Within WC, MgNiCuZn (F-43m) (at 5 GPa) is found to have a calculated VBM–CBM gap of 0.00 eV.
Within GW (G0W0 from PBE), Ga4S4TeSe (Imm2, #44) is found to have a calculated VBM–CBM gap of 3.41 eV.
Zr2NbMo5 (C2/m, #12) (on the lattice of Ti2NbMo5) was studied in PBEsol, where its calculated VBM–CBM gap equals 0.00 eV.
CaLaPdZn (F-43m) was studied in r²SCAN, where its calculated VBM–CBM gap equals 0.00 eV.
BaNiIn (P-6m2) was studied in HSE06, where its calculated VBM–CBM gap equals 0.00 eV.
Within HSE06+D3, 2H-tungsten diselenide (+1.5% shear strain between [11-20] and [0001]) is found to have a calculated VBM–CBM gap of 1.52 eV. Experiment gives WSe2 (P63/mmc) a band gap of 1.2 eV (n-type).
Rb2N3I (P4/mbm, #127) was studied in HSE06, where its calculated VBM–CBM gap equals 5.12 eV.
SrPdF6 (Fm-3m, #225) (+1% biaxial strain in the (001) plane) was studied in HSE06, where its calculated VBM–CBM gap equals 4.50 eV.
MgTl2SiSe4 (I-42m, #121) (+2% biaxial strain in the (001) plane, other dimensions held) was studied in HSE06, where its calculated VBM–CBM gap equals 1.24 eV.
Cu2Ga2Se3S (C2, #5) (at 4 GPa) was studied in MGGAC, where its calculated VBM–CBM gap equals 1.55 eV. Experiment gives CuGaS0.5Se1.5 (alloy, I-42d) at ambient pressure an optical gap of 1.67 eV (absorption).
Within OFR2, WRuCoNi (Pmmm, #47) (+3% biaxial strain in the (001) plane, other dimensions held) is found to have a calculated VBM–CBM gap of 0.00 eV.
Within r2SCAN+rVV10, Ag2CaPbCl6 (R3, #146) is found to have a calculated VBM–CBM gap of 3.37 eV.
BaMg7O8 (P-6m2, #187) was studied in HSE06, where its calculated VBM–CBM gap equals 3.22 eV.
Within HSEsol, Ca4Zn (I4/m, #87) is found to have a calculated VBM–CBM gap of 0.00 eV.
Within HSE03+SOC, BaAu2Sb2 (P21/m, #11) is found to have a calculated VBM–CBM gap of 0.00 eV.
NaAlS2 (R3m, #160) was studied in DD-PBE0, where its calculated VBM–CBM gap equals 3.72 eV.
RhCuTe4 (P2/m, #10) was studied in PBEsol+DMFT, where its calculated VBM–CBM gap equals 0.00 eV.
chalcopyrite silver aluminum sulfide was studied in HSE06, where its calculated VBM–CBM gap equals 3.16 eV. In the lab, it shows a band gap of 3.13 eV (chalcopyrite).
Within HISS, TaRh2B4 (Immm, #71) is found to have a calculated VBM–CBM gap of 0.00 eV.
Within LDA, WTa2Mo6 (P-31m, #162) is found to have a calculated VBM–CBM gap of 0.00 eV.
Within sX-LDA, nitrogen dioxide (P-1, #2) is found to have a calculated VBM–CBM gap of 4.13 eV.
Within optB86b-vdW, Hf2VTiN4 (Pmm2) is found to have a calculated VBM–CBM gap of 0.00 eV.
Hf3SnO8 (I-42m) (+3.6% biaxial strain in the (001) plane, other dimensions held) was studied in r2SCAN+D3(BJ)-ATM, where its calculated VBM–CBM gap equals 3.90 eV.
In3Ga5P2As6 (R3m, #160) (at 3 GPa) was studied in r2SCANh+SOC, where its calculated VBM–CBM gap equals 0.88 eV.